Calculated properties

In12GeBi3 [P4/mmm, tetragonal] by r²SCAN -> stiffness coefficient c11 51.3 GPa, stiffness coefficient c12 43.3 GPa, stiffness coefficient c13 36.0 GPa, stiffness coefficient c33 51.0 GPa, stiffness coefficient c44 7.0 GPa, stiffness coefficient c66 2.5 GPa
RuPt6Zn [P4/mmm, tetragonal] by r²SCAN -> ruthenium 4d occupation number per atom 7.1, ruthenium 4d band centre (filled states only, Fermi level at zero) -3.14 eV, platinum 5d occupation number per atom 9.0, platinum 5d band centre (filled states only, Fermi level at zero) -3.55 eV, zinc 3d occupation number per atom 10, zinc 3d band centre (filled states only, Fermi level at zero) -7.28 eV